Simulation summary

[HISS] VS2 (R3m), -1.2% uniaxial strain along [1-100]: largest spin moment on one atom = 1.114 μB
[mTASK] FeYB2O6 (#148) (remark: not the ground state): largest spin moment on one atom = 4.354 μB
[PBEsol+SOC] Mn4CdMgTe6 (#156) (remark: not the ground state): largest spin moment on one atom = 4.345 μB, largest orbital moment on one atom, in size = 0.024 μB
[PBEsol+SOC] CrAlS3 (Cmc21): largest spin moment on one atom = 2.881 μB, largest orbital moment on one atom, in size = 0.022 μB
[PBEsol+SOC] CuSiO3 (Pmma), -1% biaxial strain in the (001) plane (remark: not the ground state): largest spin moment on one atom = 0.633 μB, largest orbital moment on one atom, in size = 0.062 μB
[r2SCAN] PdErSb (#216): largest spin moment on one atom = 2.914 μB
[r2SCAN+D3(BJ)] Rb2VCl3F (Immm), +2.4% uniaxial strain along [001], other dimensions held (remark: not the ground state): largest spin moment on one atom = 2.401 μB, energy relative to the unstrained cell = 2.409 meV/atom, uniaxial stress, positive in tension = 1.218 GPa
[DD-r2SCANH] Sr2MnSnO6 (I4/m): largest spin moment on one atom = 2.868 μB
[HSEsol] Ca2NiPd (Fm-3m), on the lattice of Ca2PtPd (remark: doubtful): largest spin moment on one atom = 0.508 μB
[PBEsol+U] TaCrBa2O6 (#225) (remark: not the ground state): largest spin moment on one atom = 2.800 μB
[HSE06] NiCN2 (#63): largest spin moment on one atom = 1.664 μB
[HISS] ordered MnS0.75Se0.25 (#8) (remark: not the ground state): largest spin moment on one atom = 4.605 μB